First-principles data

[r²SCAN+D3(BJ)-ATM] (1 0 0)-oriented orthorhombic Rh2Sb surface (space group Pnma), 8.5-Å-thick slab: work function = 4.37 eV
[HSEsol] (1 1 0)-oriented orthorhombic Ag2Cu3Al8 surface (space group Cmmm), 20.5-Å-thick slab (remark: doubtful): work function = 4.46 eV